First-principles data

2H-WSe2 in P63/mmc, Cl on Se's site next to P on Se's site, 2H polytype, at the measured lattice, charge 0, atom: W with 1 P at 2.43 Å, 1 Cl at 2.47 Å and 4 Se at 2.51 to 2.54 Å, 2.4 Å from the defect | r2SCAN ΔSCF (remark: such values missed their lab check, which had only other elements) | W 4f core-level shift relative to the perfect crystal: 0.07 eV | W 4f initial-state CLS vs. defect-free bulk: 0.06 eV | core-hole screening component of the tungsten 4f XPS chemical shift vs. the defect-free crystal: 0.01 eV
two-atom system of uncharged S and Hf in free space, lowest-energy electronic solution found, head-on encounter, energy as ECM | scalar-relativistic MP2 (remark: not checked against measurements; lacks spin-orbit coupling, which matters here; less sure, as one determinant describes the pair poorly) | distance of closest approach at 100 eV: 1.042 Å
amorphous HfO2 with 6.7 OH/nm², band of the O-H stretch of hydrogen-bonded OH bonded to Hf (one mode per cell), 1.2 nm² surface cell | r2SCAN+rVV10 (remark: not checked against measurements; one small patch, and a learned potential made the glass) | IR intensity per cell with the field normal to the surface: 34 km/mol
indium-doped wurtzite Zn0.67Mg0.33O (8.33% of the cation sites) with 4.17% compensating cation vacancies, no applied stress, one SQS realization with cell contents Zn26Mg16In4O48 | LDA (remark: not checked against measurements) | static k value perpendicular to the c-axis at fixed strain: 7.75 | static dielectric constant along c at fixed strain: 11.67
amorphous InGaZnO4 (quenching rate = 3 K/ps) containing one interstitial N2 molecule, void-adjacent site where it sits as molecular N2 in charge state 0, neither N bonded to a metal, EF at the CBM, relative to N2 gas | HISS (remark: a learned potential made the glass; not checked against measurements; without dispersion; one site in one model; includes a lasting rearrangement of the glass) | defect formation energy, q = 0: 0.67 eV
Si(110)–SiO2 interface, interstitial H (charge -1; 0.1 Å into the Si from the interface; nearest its centre are H at 0.0 Å, Si at 1.5 Å and O at 2.3 Å) in a stack | PBEsol on HSE06 geometries (remark: atoms' shifts narrowly missed their lab check; one small model of the interface) | Si 2p ΔBE due to the defect (initial state, single atom, r = 1.5 Å from the defect centre): -0.86 eV | O 1s ΔBE due to the defect (initial state, single atom, r = 2.3 Å from the defect centre): -1.09 eV | Si 2p ΔBE due to the defect (initial state, single atom, r = 2.6 Å from the defect centre): -0.83 eV | O 1s ΔBE due to the defect (initial state, single atom, r = 2.6 Å from the defect centre): -0.32 eV | Si 2p ΔBE due to the defect (initial state, single atom, r = 2.9 Å from the defect centre): -0.41 eV | defect-induced initial-state Si 2p binding-energy shift for one atom 3.1 Å from the defect center (lower-valued of 2 site types at that distance): -0.44 eV
CH3NHC on Ni-terminated δ-Ni2Si(100), axes b < a < c | RPBE//rev-vdW-DF2 (remark: the same calculation in rev-vdW-DF2 missed its lab check) | ΔEf (vs. CH4(g), NH3(g), H2(g)): 3.49 eV
dissociative electron capture by gaseous GeH3(NH2) to give GeH2(NH2) + H⁻ | r2SCAN-D4//ωB97X-D3(BJ) (remark: not checked against measurements) | thermochemical reaction threshold ΔE(0 K): 2.60 eV
wurtzite AlN in P63mc, interstitial O, neutral, 1e20 defects/cm³, averaged over directions | HSE06 (partly with r2SCAN force constants) + T-matrix and Boltzmann transport (remark: the same calculation in r2SCAN missed its lab check) | lattice thermal conductivity κL at room temperature for a boundary mean free path of 20 nm: 30.4 W/(m K) | lattice thermal conductivity κL at room temperature for a boundary mean free path of 100 nm: 66.3 W/(m K) | lattice thermal conductivity κL at room temperature for a boundary mean free path of 1000 nm: 117 W/(m K)
amorphous SiO2 with 4.1 OH groups/nm², Si atom (in a molecule with no bond to the surface; bonded to 3 C and Cl) of intact adsorbed SiMe3Cl, at a coverage of 0.69/nm² | HSE06 ΔSCF on r2SCAN+rVV10 geometries (remark: not checked against measurements; one small patch, and a learned potential made the glass; the surface is metastable, as it has a lower form) | Si 2p3/2 core-level shift with respect to Si bound to 3 C and Cl in gaseous trimethylchlorosilane: -0.14 eV
4H-SiC, Ti interstitial (Ti_{i}), 4H polytype, charge +1, spin 3/2, about C3v symmetry, nucleus: Si with 4 C at 1.88 to 1.89 Å, 3.68 Å from the atom with the most spin, mean of 3 alike | HSE06 (remark: the isotropic part lacks core polarization) | weakest principal silicon-29 hyperfine coupling: -3.71 MHz | ²⁹Si principal hyperfine coupling constant (intermediate in magnitude): -3.74 MHz | largest-magnitude principal value of the ²⁹Si hyperfine tensor: -5.00 MHz
InP (F-43m) with 6.25% of the In atoms replaced by Cd (1.2×10²¹ cm⁻³), ordered doping with neutral centers, lattice parameters constrained to undoped r2SCAN+rVV10 values, excluding spin-orbit coupling | r2SCAN (remark: the same calculation in HSE06 missed its lab check) | band-filling shift of the absorption edge for as many holes in the rigid bands of the dopant-free host: 0.519 eV | conductivity effective mass of the undoped host with the same number of holes in the rigid-band model: 0.540 m₀ | unscreened plasma frequency ħω_p (rigid-band model of the undoped host, same hole density): 1.77 eV
Os in P6_3/mmc, free-standing 1.16 nm diameter [10-10] nanowire, 36 atoms per unit cell, T = 300 K, transport along the wire axis | PBEsol on rescaled r2SCAN geometries (remark: not checked against measurements; functionals differ widely on its moments) | conductance in the ballistic limit: 9.45 G₀ | ballistic Landauer conductance per cross-sectional area G/A: 0.692 ×10¹⁵ S/m² | ballistic conductance per unit area normalised by its bulk value: 0.609 | relative conductivity σ/σ_bulk (constant-τ approximation, same τ for both): 0.164
amorphous InGaZnO_x (In/Ga/Zn molar ratio 1/1/2), Zn atom (bonded to 4 O at 1.91 to 2.11 Å), sample 6, generated by quenching, no defect introduced | r2SCAN (remark: such values missed their lab check; a learned potential made the glass) | QCC C_Q for Zn-67: 23.7 MHz | EFG asymmetry parameter η: 0.18
gaseous GaMe2Ph, name: dimethyl(phenyl)gallium | r2SCAN-D4//ωB97X-D3(BJ) (remark: not checked against measurements; an electronic state is unsure) | first vertical ionization energy: 8.70 eV
Be-Ti co-doped wurtzite GaN with 16.7% Be and 16.7% Ti on the cation sites, zero pressure, one Ga32Be8Ti8N48 SQS, single-domain state | r2SCAN+rVV10 (remark: not checked against measurements) | elastic constant C11: 330 GPa | elastic constant C12: 135 GPa | elastic constant C13: 113 GPa | elastic constant C33: 317 GPa | elastic constant C44: 90 GPa
gaseous OPh⁺, singlet, cation of: phenoxyl radical | ωB97X-D3(BJ) | net atomic charge of oxygen in the Hirshfeld scheme: -0.09 e | partial charge (Hirshfeld) of the C not bound to any H: 0.18 e | minimum Hirshfeld group charge q(CH): 0.11 e | maximum Hirshfeld group charge q_max(CH): 0.27 e
SeI3⁻ + I dissociation channel of electron attachment to an isolated SeI4 molecule | ωB97M-V//ωB97X-D3(BJ) (remark: not checked against measurements) | thermochemical reaction threshold ΔE(0 K): -3.39 eV
tmm adsorbed on Ru(0001), tmm: trimethylenemethane | RPBE//rev-vdW-DF2 (remark: the same calculation in rev-vdW-DF2 missed its lab check) | formation energy referenced to gas-phase CH4 and H2: 3.77 eV
TiN(001)/m-HfO2(010)/TiN(001) (+3.7 O/nm²), O atom (bonded to 1 Ti at 1.95 Å and 2 Hf at 2.12 to 2.21 Å; 3.1 Å from the defect's centre; 2.1 Å into the monoclinic HfO2(010) from the electrode's outer plane) at C on N's site (in the electrode's outer plane) in a stack | LAK ΔSCF on r2SCAN geometries (remark: atoms' shifts narrowly missed their lab check; one small model of the interface; the oxide's binding energies are probably too high) | O 1s CEBE (zero at EF, scale calibrated to one measured line): 530.33 eV
octafluorocyclobutane adsorbed on bare rutile SnO2(110), adsorbed without dissociation, 0.78/nm² | r2SCAN+rVV10 | closest bonding distance of adsorbate F to surface Sn: 2.57 Å | largest change in carbon-fluorine bond length on adsorption: 0.032 Å
dual cation-doped m-Hf0.5Zr0.5O2 (P21/c) with Al on 3.12% and Ga on 3.12% of cation sites and charge-compensating vacancies on 1.56% of O sites, no applied stress, one SQS realization with cell contents Hf15Zr15AlGaO63 | LDA | mean static dielectric constant at fixed strain: 18.3 | ε_min^S (static, smallest principal value): 15.3 | ε2^S (static, ε1^S ≤ ε2^S ≤ ε3^S, principal values): 19.1 | greatest principal value of the static relative permittivity tensor at zero strain change: 20.5
trigonal YOF, B on the F site (B_{F}) | r2SCAN (remark: the spin is unsure) | unpaired electron count at charge +4: 0.0 | unpaired electron count at charge +2: 0.0 | unpaired electron count at charge +1: 1 | unpaired electron count at charge 0: 2 | unpaired electron count at charge -2: 2 | unpaired electron count at charge -3: 1
aqueous equilibrium [Cu(H2O)4]⁺ + C6H6NO6³⁻ ⇌ [Cu(C6H6NO6)(H2O)]²⁻ + 3 H2O, ligand, in any protonation state: nitrilotriacetate | r2SCAN-D4/SMD//B3LYP-D4 with 12 explicit outer waters (remark: the same calculation in ωB97M-V/SMD missed its lab check; the method's mean absolute error on like measurements is 1.9 log units) | log10 K_assoc at T = 25 °C: 11.9